First-principles data

Task: estimate the RPBE + defect scattering theory result for a vacancy on the silicon sublattice (V$_{Si}$) in Ni$_{3}$Si (space group Pm-3m, cubic) (remark: not checked against measurements; may not be converged with the cell's size; it's magnetic in only some functionals).
Answer: residual resistivity per atomic percent in the dilute limit 39.4 μΩ cm per at.%

Task: estimate the LAK + defect scattering theory result for Ti on Cu's site in CuAl2 (space group I4/mcm) (remark: not checked against measurements).
Answer: direction-averaged residual resistivity per atomic percent in the dilute limit 14.5 μΩ cm per at.%

Q: What does RPBE + defect scattering theory give for a platinum substitutional on tungsten (Pt$_{W}$) in WSi$_{2}$ (space group I4/mmm, tetragonal) (remark: not checked against measurements; only the initial slope, as a whole at.% may add far less)?
A: The direction-averaged residual resistivity per atomic percent in the dilute limit is 97.4 μΩ cm per at.%.

Q: What does r²SCAN + defect scattering theory give for a molybdenum substitutional on silicon (Mo$_{Si}$) in CoSi$_{2}$ (space group Fm-3m, cubic) (remark: not checked against measurements)?
A: The residual resistivity per atomic percent in the dilute limit is 13.9 μΩ cm per at.%.

Task: estimate the RPBE + defect scattering theory result for a vacancy on the aluminum sublattice (v$_{Al}$) in Al$_{3}$V (space group I4/mmm, tetragonal) (Al sublattice 4d, Strukturbericht D0_22) (remark: not checked against measurements; only the initial slope, as a whole at.% may add far less; may not be converged with the cell's size).
Answer: direction-averaged residual resistivity per atomic percent in the dilute limit 144 μΩ cm per at.%

Task: estimate the PBEsol + defect scattering theory result for a nickel substitutional on molybdenum (Ni$_{Mo}$) in MoSi$_{2}$ (space group I4/mmm, tetragonal) (remark: not checked against measurements; only the initial slope, as a whole at.% may add far less).
Answer: direction-averaged residual resistivity per atomic percent in the dilute limit 88.6 μΩ cm per at.%

Q: What does RPBE + defect scattering theory give for an argon substitutional on aluminum (Ar$_{Al}$) in Al$_{3}$Sc (space group Pm-3m, cubic) (remark: not checked against measurements)?
A: The residual resistivity per atomic percent in the dilute limit is 24.4 μΩ cm per at.%.

Q: What does LAK + defect scattering theory give for a germanium substitutional on silicon (Ge$_{Si}$) in NiSi (space group Pnma, orthorhombic) (remark: not checked against measurements)?
A: The direction-averaged residual resistivity per atomic percent in the dilute limit is 0.278 μΩ cm per at.%.

Task: estimate the r²SCAN + defect scattering theory result for a tin substitutional on aluminum (Sn$_{Al}$) in RuAl (space group Pm-3m, cubic) (remark: not checked against measurements).
Answer: residual resistivity per atomic percent in the dilute limit 0.257 μΩ cm per at.%

Q: What does PBEsol + defect scattering theory give for off-center substitutional N at the Ru site in Ru (space group P6$_{3}$/mmc, hexagonal)?
A: The direction-averaged residual resistivity per atomic percent in the dilute limit is 8.94 μΩ cm per at.%.

Q: What does RPBE + defect scattering theory give for interstitial F in TaSi2 (space group P6222) (remark: not checked against measurements)?
A: The direction-averaged residual resistivity per atomic percent in the dilute limit is 42.1 μΩ cm per at.%.

Task: estimate the LAK + defect scattering theory result for nickel on the aluminum site (Ni$_{Al}$) in Al$_{3}$Ni (space group Pnma, orthorhombic) (Wyckoff position 4c (Al)) (remark: not checked against measurements).
Answer: direction-averaged residual resistivity per atomic percent in the dilute limit 23.1 μΩ cm per at.%

Task: estimate the r²SCAN + defect scattering theory result for a substitutional indium atom (In$_{Al}$) in Al (space group Fm-3m, cubic).
Answer: residual resistivity per atomic percent in the dilute limit 0.303 μΩ cm per at.%

Task: estimate the PBEsol + defect scattering theory result for off-center C on Al's site in HfAl (space group Cmcm) (remark: not checked against measurements).
Answer: direction-averaged residual resistivity per atomic percent in the dilute limit 46.2 μΩ cm per at.%

Q: What does r²SCAN + defect scattering theory give for a vacancy on the aluminum sublattice (V$_{Al}$) in Al$_{3}$Ta (space group I4/mmm, tetragonal) (Al sublattice 4d, Strukturbericht D0_22) (remark: not checked against measurements; only the initial slope, as a whole at.% may add far less; may not be converged with the cell's size; spin-orbit coupling would change it)?
A: The direction-averaged residual resistivity per atomic percent in the dilute limit is 67.8 μΩ cm per at.%, the specific residual resistivity along the a axis (dilute limit) is 34.0 μΩ cm per at.% and the out-of-plane (c-axis) residual resistivity per at.%, dilute limit is 135 μΩ cm per at.%.

Q: What does LAK + defect scattering theory give for off-center substitutional O at the Mo site in Mo (space group Im-3m, cubic)?
A: The residual resistivity per atomic percent in the dilute limit is 9.90 μΩ cm per at.%.

Task: estimate the RPBE + defect scattering theory result for S on Cu's site in Cu (space group Fm-3m).
Answer: residual resistivity per atomic percent in the dilute limit 9.19 μΩ cm per at.%

Q: What does r²SCAN + defect scattering theory give for aluminum on the yttrium site (Al$_{Y}$) in Al$_{3}$Y (space group P6$_{3}$/mmc, hexagonal) (remark: not checked against measurements)?
A: The direction-averaged residual resistivity per atomic percent in the dilute limit is 27.9 μΩ cm per at.%, the specific residual resistivity along the a axis (dilute limit) is 34.8 μΩ cm per at.% and the out-of-plane (c-axis) residual resistivity per at.%, dilute limit is 14.2 μΩ cm per at.%.

Task: estimate the PBEsol + defect scattering theory result for a tungsten substitutional on aluminum (W$_{Al}$) in CuAl (space group C2/m, monoclinic) (2d Wyckoff site of Al, cell setting with β = 125°) (remark: not checked against measurements).
Answer: direction-averaged residual resistivity per atomic percent in the dilute limit 47.1 μΩ cm per at.%

Task: estimate the LAK + defect scattering theory result for C on Au's site in AuAl2 (space group Fm-3m) (remark: not checked against measurements; spin-orbit coupling would change it; another form has nearly the same energy).
Answer: residual resistivity per atomic percent in the dilute limit 12.7 μΩ cm per at.%

Q: What does r²SCAN + defect scattering theory give for W on Si's site in TiSi2 (space group Cmcm) (the 4c Si site whose nearest neighbor is Si at 2.38 Å) (remark: not checked against measurements)?
A: The direction-averaged residual resistivity per atomic percent in the dilute limit is 38.2 μΩ cm per at.%, the specific residual resistivity along the a axis (dilute limit) is 29.4 μΩ cm per at.%, the b-axis residual resistivity per atomic percent in the dilute limit is 61.9 μΩ cm per at.% and the out-of-plane (c-axis) residual resistivity per at.%, dilute limit is 23.4 μΩ cm per at.%.

Task: estimate the PBEsol + defect scattering theory result for an oxygen interstitial (O$_{i}$) in Al$_{3}$Zr (space group I4/mmm, tetragonal) (Al3Zr-type structure) (remark: not checked against measurements).
Answer: direction-averaged residual resistivity per atomic percent in the dilute limit 37.2 μΩ cm per at.%

Q: What does PBEsol + defect scattering theory give for off-center substitutional O at the Al site in ZrAl (space group Cmcm, orthorhombic) (remark: not checked against measurements; may depend on the cell's size)?
A: The direction-averaged residual resistivity per atomic percent in the dilute limit is 53.5 μΩ cm per at.%.

Q: What does r²SCAN + defect scattering theory give for Al on Ca's site in Al4Ca (space group I4/mmm) (remark: not checked against measurements)?
A: The direction-averaged residual resistivity per atomic percent in the dilute limit is 8.93 μΩ cm per at.%, the specific residual resistivity along the a axis (dilute limit) is 3.69 μΩ cm per at.% and the out-of-plane (c-axis) residual resistivity per at.%, dilute limit is 19.4 μΩ cm per at.%.